{"formula": "RuCl2(CO)3 + HI → RuClI(CO)3 + HCl (gas-phase protonolysis)", "xc": "ωB97X-D3(BJ)", "d(Ru–I) of the new bond in the first product [Å]": 2.60, "Mayer's bond order for the new ruthenium-iodine bond in the first-listed product": 1.02, "Hirshfeld partial charge on the Ru atom of the first product [e]": 0.34, "H-Cl distance (new bond, second product) [Å]": 1.28, "second-product Mayer bond order for the newly created H–Cl bond": 0.99}
{"formula": "uncovered monoclinic ZrO2 (001)", "case": "etch step CCl4(g) → CCl3 (near the surface, with no covalent bond to it) + Cl (on 2 Zr), where the CCl3 is held as a cation (CCl4 breaking its C-Cl bond), cell area 1.07 nm²", "xc": "rev-vdW-DF2//r²SCAN+rVV10", "remark": "not checked against measurements; the saddle may be that of another motion; the surface is metastable, as it has a lower form", "Ea from the adsorbed state [eV]": 0.62, "transition state energy with respect to the separated reactants [eV]": 0.14, "reverse activation energy [eV]": 0.08, "highest overall barrier between any state and a later state on the energy profile [eV]": 0.62}
{"formula": "3C-carborundum", "sg": "F-43m, cubic", "case": "point defect V_C, total magnetic moment 0 μB for q = +2 and 1 μB for q = +1", "xc": "DD-r²SCAN", "remark": "such values missed their lab check", "lattice relaxation energy in charge state +2, starting from the relaxed structure of charge state +1 [eV]": 0.63, "S (q = +2, from the q = +1 geometry)": 14, "effective phonon energy ħΩ in charge state +2, along the +2/+1 configuration coordinate [meV]": 42, "lattice relaxation energy in charge state +1, starting from the relaxed structure of charge state +2 [eV]": 0.54, "S (q = +1, from the q = +2 geometry)": 12, "effective phonon energy ħΩ in charge state +1, along the +2/+1 configuration coordinate [meV]": 40}
{"formula": "hydroxylated h-La2O3(0001) slab carrying 10.0 OH groups per nm²", "case": "band of the symmetric La-O stretch of OH bonded to Hf and two La (one mode per cell) at the reacting site after the step O-H* + O-HfCl3* → (O)2HfCl2* + HCl (earlier: HfCl4 binds at O-H and loses Cl as HCl), simulation cell of 1.2 nm²", "xc": "rev-vdW-DF2", "remark": "such values missed their lab check in r2SCAN+rVV10; one of several forms of this termination; the product may have lower forms; less sure, as it couples to atoms that were held", "ω_harm [cm⁻¹]": 307}